Calculated properties

Mn₂SbBi [R3̄m, rhombohedral] by PET-OMat-S (machine-learned potential) → frequency of the lowest Γ-point optical mode (negative values denote imaginary frequencies) 81.85 1/cm
La₂CoNiCu₂Si₄ [P4mm, tetragonal] by LAK (remark: doubtful) → D(E) averaged from about 0.2 eV below to about 0.2 eV above E_F 0.487 states/eV per atom
Ta5Se4 [I4/m] by LDA → D(E) averaged from about 0.2 eV below to about 0.2 eV above E_F 0.505 states/eV per atom
TiPdPb [F-43m] by r2SCAN → volume 20.5 Å³/atom
HfSi₅N₈ [I4̄, tetragonal], (001)-plane biaxial strain: +2% by evGW0@r²SCAN → computed min. direct gap 5.046 eV
CdFe₃N₄ [Pc, monoclinic] by SCAN+rVV10 → D(E) averaged from about 0.4 eV below to about 0.4 eV above E_F 0.575 states/eV per atom
Sc₆AsP₂Sb₃ [C2/m, monoclinic] by PBEsol → volume 21.3 Å³/atom
Al3NiRh [P3m1] by PBEsol → frequency of the lowest Γ-point optical mode (negative values denote imaginary frequencies) 188.5 1/cm
Cu₃ScAl₂Se₆ [C2, monoclinic] by rVV10 → conduction-band effective mass 0.45 m_e
CoPdAu₂Sn₄ [C2/m, monoclinic], (100)-plane biaxial strain: -0.8% by PBEsol → volume 19.7 Å³/atom
Zr₂RuGe₂ [P4/mbm, tetragonal] by PET-OMat-S (machine-learned potential) (remark: without LO-TO splitting) → highest Γ-point phonon frequency 274 1/cm
MnRu₃ [Pmmn, orthorhombic] by PBEsol → D_calc 11.77 g cm⁻³, average nearest-neighbor distance 2.563 Å, lattice parameter a 4.163 Å, unit cell dimension b 5.290 Å, unit-cell parameter c 4.589 Å, Ru-site bond length averaged over the 12 nearest neighbours 2.617 Å